First-principles data

Calculations on NiCoS₄ (space group P2/m) with r2SCAN+rVV10 yield a volume-normalized absorption cross section of a small nanosphere in water (400–700 nm) of 16 μm²/μm³ and a volume-normalized absorption cross section of a small nanosphere in water (700–1350 nm) of 4.9 μm²/μm³.